## Al(EtCp)(CH3) adsorbed on Al-terminated RuAl(100)
RPBE//rev-vdW-DF2 results
remark: the same calculation in rev-vdW-DF2 missed its lab check
formation energy (against Al(s), CH4(g) and H2(g)): 8.91 eV

## Ge (Fd-3m) with C on 0.781% of the Ge sites (3.4×10²⁰ cm⁻³), periodic array of neutral dopants, at the undoped r2SCAN lattice, no spin-orbit coupling, conduction band edge taken at L
LAK on r²SCAN geometries results
remark: not checked against measurements
shift on doping of the lowest level into which the conduction band edge splits: -0.449 eV
spectral weight of the lowest level into which the conduction band edge splits: 9 %
shift on doping of the second-lowest level into which the conduction band edge splits: -0.023 eV
spectral weight of the second-lowest level into which the conduction band edge splits: 72 %
shift on doping of the third-lowest level into which the conduction band edge splits: 0.037 eV
spectral weight of the third-lowest level into which the conduction band edge splits: 12 %

## the aqueous oxidation of the Si-Si bond of Si(SiH3)(OH)2-SiH3 (a cluster model of silicon) by HO2⁻, 3 further explicit waters, etchant at 1 mol/L, multistep oxidation
ωB97M-V/SMD//B3LYP-D4 results
remark: this method missed its lab check
Gibbs energy barrier at 25 °C (largest rise from the reactants or any minimum reached first): 27.2 kJ/mol
log10 of the Eyring rate per bond in s⁻¹ (25 °C, 1 mol/L of etchant): 8.0

## the reaction dmap* → CH3N(CH3)CH2C(CH3)O* + H* on Al/Ni-terminated NiAl(110), dmap: 1-dimethylamino-2-propoxide
RPBE//rev-vdW-DF2 results
activation barrier from the adsorbed reactant: 1.30 eV

## gaseous LaBr3⁻, doublet, anion of: lanthanum tribromide
ωB97X-D3(BJ) results
harmonic wavenumber (mode 1 of 6 in ascending order): 6 cm-1
harmonic wavenumber (mode 2 of 6 in ascending order): 37 cm-1
harmonic wavenumber (mode 3 of 6 in ascending order): 43 cm-1
harmonic wavenumber (mode 4 of 6 in ascending order): 170 cm-1
harmonic wavenumber (mode 5 of 6 in ascending order): 216 cm-1
harmonic wavenumber (mode 6 of 6 in ascending order): 217 cm-1

## adsorbed SiI4 on a fluorinated monoclinic HfO2 (-111) surface carrying 18.3 F atoms per nm², coverage 0.76 × 10¹⁴ cm⁻², molecular state
r²SCAN+rVV10 results
remark: the surface is metastable, as it has a lower form
shortest nonbonded distance from adsorbate I to surface Hf: 4.01 Å
largest change in I-Si bond length on adsorption: 0.025 Å

## beta-silicon nitride in P63/m, substitutional boron on the silicon site, defect charge of -1
DFT-r2SCAN results
on-site force constant of B (softest direction): 18.9 eV/Å²
on-site force constant of B (intermediate direction): 20.3 eV/Å²
on-site force constant of B (stiffest direction): 21.1 eV/Å²

## bare copper(111), ethanol adsorbed, cell footprint 0.88 nm², gas pressure set to 10 Pa
transition-state theory on optB88-vdW//r²SCAN+rVV10 results
remark: not checked against measurements
log10 of the equilibrium fractional coverage by the intact molecule, ignoring reactions (250 °C): -7.1

## reaction Al(Me-amd)Cl2* → AlCl2* + Me-amd* on Al-terminated θ-CuAl2(001), Me-amd: N,N'-dimethylacetamidinate
RPBE//rev-vdW-DF2 results
activation barrier from the adsorbed reactant: 0.21 eV
energy of the transition state relative to the gas-phase reactant: 0.08 eV

## gas-phase reaction Cr(CO)5(NMe3) → Cr(CO)4(NMe3) + CO
a collision-limit estimate on ωB97M(2)//PBE0-D3(BJ) results
remark: not checked against measurements
log10 of an upper bound on the high-pressure rate constant in s⁻¹ (200 °C): 2.8
log10 of an upper bound on the high-pressure rate constant in s⁻¹ (300 °C): 5.7
log10 of an upper bound on the high-pressure rate constant in s⁻¹ (400 °C): 7.7

## AlF3 (bulk) in R-3c, etch reaction AlF3(s) + 3 C2H6(g) → Al(C2H5)3(g) + 3 HF(g)
rev-vdW-DF2//r²SCAN+rVV10 results
remark: only r2SCAN+rVV10 has a lab check's verdict
overall reaction energy per atom removed: 8.82 eV

## charge-compensated wurtzite Al0.67Sc0.33N with 2.08% of the cation sites and 2.08% of the N sites vacant, fully relaxed, single Al31Sc16N47 SQS
DFT-HSE06 results
remark: the same calculation in r2SCAN+rVV10 missed its lab check
electromechanical coupling kt²: 24.0 %